r2SCAN meta-GGA run on molybdenum mononitride (space group #62), V impurity, chemical potentials bounded by the elemental phases or spontaneous vacancy formation, competing compounds not considered (remark: this method missed its lab check; the perfect host can distort, which makes this less sure; this route is in doubt) finished: equilibrium activation energy of diffusion by Mo vacancies, from its most stable site (Mo-rich) = 3.38 eV, equilibrium activation energy of diffusion by Mo vacancies, from its most stable site (N-rich) = 2.36 eV
HSE06 on r2SCAN geometries run on an extra Rh atom in amorphous MgSiO3, charge +2, Fermi level at mid-gap, mean over cells' lowest sites (remark: not checked against measurements; a learned potential made the glass; the glass settled further in some cells) finished: solution energy (against a free Rh atom) = -1.58 eV
HSE06 hybrid DFT run on gallium(III) phosphide, gold at the gallium position, global-minimum configuration found for each charge state (remark: not checked against measurements) finished: change in formation energy at a hydrostatic volume change of -1.5% (charge -1, Fermi level at the valence band top) = 20 meV, change in formation energy at a hydrostatic volume change of +1.5% (charge -1, Fermi level at the valence band top) = -20 meV, change in formation energy at -2% biaxial strain in the (001) plane in the most favourable orientation (charge -1, Fermi level at the valence band top) = -138 meV, change in formation energy at +2% biaxial strain in the (001) plane in the most favourable orientation (charge -1, Fermi level at the valence band top) = -314 meV, change in formation energy at -1% strain under uniaxial stress along [110] in the most favourable orientation (charge -1, Fermi level at the valence band top) = -99 meV, change in formation energy at +1% strain under uniaxial stress along [110] in the most favourable orientation (charge -1, Fermi level at the valence band top) = -78 meV
rev-vdW-DF2 run on amorphous SiO2 slab bearing 4.1 OH per square nanometer of surface, band of the O-H stretch of hydrogen-bonded OH bonded to Si (the lower in wavenumber of 2 such; one mode per cell) at the reacting site before the step O-H* + SiMe3(NC4H8) → O-SiMe2(NC4H8)* + CH4, A_cell = 1.5 nm² (remark: one small patch, and a learned potential made the glass) finished: mean length of the stretching bonds = 0.985 Å
r2SCAN ΔSCF on r2SCAN+rVV10 geometries run on bare (110) face of NiAl, surface Al atom (bonded to 6 Ni and 4 Al, and to Cl and W of the adsorbate; 0.1 Å above the adsorbate-free surface's top heavy atom) beside intact adsorbed WCl6, at a coverage of 1.08/nm² (remark: its lab check passed, but had no case like this; partly dissociated, with a bond stretched by over 18%; may be in another magnetic state; its calibration, in a metal, may not carry over; at best metastable, as a reacted form is lower) finished: core-level Al 2p3/2 binding energy (from the Fermi level, calibrated to one measured line) = 72.81 eV
r2SCAN meta-GGA run on amorphous Ga2O3, O atom (bonded to 3 Ga; 2.82 Å from the defect) at interstitial H (charge +1; as a hydroxyl; nearest metals Ga at 2.4 Å, Ga at 2.5 Å, Ga at 2.8 Å, Ga at 3.0 Å and Ga at 3.1 Å) (remark: such values missed their lab check; a learned potential made the glass; includes a lasting rearrangement of the glass) finished: quadrupole coupling C_Q of ¹⁷O = 5.17 MHz, field-gradient asymmetry η = 0.43
r2SCAN meta-GGA run on titanium monocarbide (space group #225), argon interstitial, other low-energy position, Ar in place of a host C pushed off-site, Ar neighbors Ti ×6 and C ×12, Ar offset 0.04 Å from the nearest regular C lattice site finished: shortest Ar-Ti distance = 2.42 Å, shortest Ar-C distance = 3.00 Å
HSE06 ΔSCF on r2SCAN+rVV10 geometries run on bare (100)-oriented germanium surface with asymmetric dimers in a primitive (2×2) pattern, surface Ge atom (bonded to 3 Ge, and to Al of the adsorbate; 0.2 Å below the adsorbate-free surface's top heavy atom) beside intact adsorbed AlEt3, at a coverage of 0.78/nm² (remark: its lab check passed, but had no case like this; a 3p hole stands in for the 3d one; at best metastable, as a reacted form is lower) finished: core-level Ge 3d5/2 binding energy (from the vacuum level of the adsorbate-free surface, calibrated to one measured line) = 33.46 eV, core-level Ge 3d5/2 binding-energy shift (relative to the substrate's own line) = -0.36 eV
B2GP-PLYP-D3(BJ)//ωB97X-D3(BJ) run on gas-phase dissociative ionization e⁻ + Sc(NEtMe)2(OH) → Sc(NEtMe)2⁺ (rearranged) + OH + 2 e⁻ (remark: not checked against measurements) finished: thermochemical threshold energy at 0 K = 10.36 eV
r2SCAN+rVV10 run on O/Ru(0001) at θ = 1/4 ML, hcp hollow sites, (2×2), band of the torsion of CH3 bonded to C (mixed with the motion of the slab's own bonds; one mode per cell) at the reacting site after the step ZnEt2 → ZnEt* + Et*, A_cell = 1.0 nm² (remark: such values missed their lab check in r2SCAN+rVV10; the product may have lower forms) finished: harmonic wavenumber = 301 cm-1, harmonic wavenumber with D in place of H = 266 cm-1
harmonic transition-state theory on rev-vdW-DF2 run on cyclo[C(CH3)(SiI2)CHCHCHCH]* → cyclo[C(CH3)(SiI)CHCHCHCH]* + I* on the Si-terminated ZrSi2(021) surface (axes c < a < b) (remark: this method missed its lab check on barriers; the saddle has no imaginary mode on a rigid slab; the barrier may be too low, as DFT didn't follow the whole path) finished: log10 of the forward rate constant in s⁻¹ (200 °C) = 11.4, log10 of the forward rate constant in s⁻¹ (300 °C) = 11.6, log10 of the forward rate constant in s⁻¹ (400 °C) = 11.7, log10 of the backward rate constant in s⁻¹ (300 °C, per site at unit coverages) = 2.5
binary-encounter-Bethe (BEB) theory on Hartree-Fock orbitals with an ωB97M-V threshold run on gaseous Rh(NH3), name: amminerhodium (remark: not checked against measurements) finished: total electron-impact ionization cross section at 8 eV = 0.627 Å², total electron-impact ionization cross section at 15 eV = 4.35 Å², total electron-impact ionization cross section at 20 eV = 6.40 Å², total electron-impact ionization cross section at 30 eV = 9.07 Å²
rev-vdW-DF2 run on SiH2I on Si-terminated TaSi2(10-12) with a preadsorbed N(CH3)2 density of 3.9 × 10¹⁴ cm⁻², lateral cell area: 1.53 nm² (remark: the surface itself rearranges; the layer rearranges into a higher form than its reference, and a lower one may exist; an adsorbed state may be short-lived) finished: net Bader charge on the adsorbate = -0.78 e, work function change on adsorption = 0.34 eV, highest harmonic wavenumber of the adsorbate = 1541 cm-1
r2SCAN+rVV10 run on polar orthorhombic (Pca21) HfO2 with Si on 3.12% of the cation sites and Ce on 3.12% of the cation sites, stress-free, one quasi-random Hf30SiCeO64 cell, lowest unconstrained path found for polarization reversal in 32 formula units (remark: not checked against measurements; the saddle is unconfirmed) finished: switching barrier = 25.8 meV per formula unit
binary-encounter-Bethe (BEB) theory on G0W0 levels//ωB97X-D3(BJ) run on gaseous GeF3, name: trifluorogermyl radical (remark: this method missed its lab check) finished: peak total electron-impact ionization cross section = 6.21 Å²
PBEsol on HSE06 geometries run on rutile SnO2 (space group P42/mnm), Ni on Sn's site, charge -2, spin 1, about D2h symmetry, nucleus: Ni with 6 O at 2.08 to 2.09 Å, part of the defect and with the most spin (remark: not checked against measurements; not a gapped ground state in this method) finished: quadrupole coupling eQVzz/h of ⁶¹Ni = 8.61 MHz
LAK on r2SCAN geometries run on amorphous oxide with a metal composition of In:Ga:Zn = 2:1:3, In atom (bonded to 6 O; to 5 O without the defect; 3.64 Å from the defect) at interstitial H (charge -1; as H on metal; nearest metals Zn at 1.7 Å, Zn at 1.9 Å, Zn at 2.5 Å, Zn at 2.8 Å and Zn at 3.1 Å) (remark: such values missed their lab check, which had only other elements; a learned potential made the glass; usually not the lowest form at this charge; includes a lasting rearrangement of the glass) finished: quadrupole coupling C_Q of ¹¹⁵In = 228 MHz
r2SCAN-D4//ωB97X-D3(BJ) run on bimolecular gas-phase exchange HfF4 + SiCl(CH3)3 → HfClF3 + SiF(CH3)3 (remark: not checked against measurements) finished: reaction enthalpy at 298 K = -18.9 kJ/mol
CCSD(T)//ωB97X-D3(BJ) run on gas-phase ligand exchange PtH2(CH3)Cp + SiH4 → PtH3Cp + SiH3CH3 (remark: not checked against measurements) finished: reaction enthalpy at 298 K = -63.9 kJ/mol
DFT-LDA run on polar orthorhombic (Pca21) HfO2 with Sc on 3.12% of the cation sites and V on 3.12% of the cation sites, stress-free, one quasi-random Hf30ScVO64 cell, single domain, axis 1 the long one and 3 along the polarization as counted from fluorite (remark: not checked against measurements) finished: elastic constant C44 = 87 GPa, elastic constant C55 = 81 GPa, elastic constant C66 = 132 GPa
HSE06 on r2SCAN geometries run on SiC (polytype 3C, space group F-43m, dopant S, Si-site dopant occupancy 3.12%, concentration 1.5×10²¹ cm⁻³), periodic impurity array (q = 0), undoped r2SCAN latt. params., site sym. 3m, w/o SOC (remark: not checked against measurements) finished: shift of the valence band edge on doping (aligned at the host's cores) = -0.011 eV, spectral weight kept by the valence band edge = 91 %, share of the valence band edge on S = 2.6 %, shift of the conduction band edge on doping (aligned at the host's cores) = 0.120 eV, spectral weight kept by the conduction band edge = 79 %, share of the conduction band edge on S = 6.0 %
ωB97M-V/SMD//B3LYP-D4 with no outer waters run on [Pb(CH2N5)(OH)(H2O)3] in water, roughly square pyramidal, singlet, ligand bound by 1 ring N; ligand, in any protonation state: 5-aminotetrazolate finished: intrinsic atomic orbital charge on Pb = 1.19 e, intrinsic atomic orbital charge on the 5-aminotetrazolate ligand = -0.66 e, mean intrinsic atomic orbital charge per water ligand = 0.04 e, intrinsic atomic orbital charge on the hydroxide ligand = -0.66 e, intrinsic atomic orbital charge on the most positive H = 0.417 e
HSE06 at r2SCAN's lattice run on indium(III) phosphide, nitrogen at the phosphorus position paired with an indium vacancy, charge -3, C3v symmetry, local vibrational mode: the highest of 2, 2-fold degenerate finished: harmonic wavenumber (64-site cell, one k-point) = 593 cm-1
r2SCAN ΔSCF on r2SCAN+rVV10 geometries run on bare (100) face of TiN, surface Ti atom (bonded to 5 N, and to N of the adsorbate; level with the adsorbate-free surface's top heavy atom) beside intact adsorbed Sn(NMe2)4, at a coverage of 0.86/nm² (remark: its lab check passed, but had no case like this; at best metastable, as a reacted form is lower) finished: core-level Ti 2p3/2 binding-energy shift (relative to the substrate's own line) = 0.20 eV, initial-state part of the Ti 2p3/2 shift (relative to the substrate's own line) = 0.33 eV, final-state (screening) part of the Ti 2p3/2 shift (relative to the substrate's own line) = -0.13 eV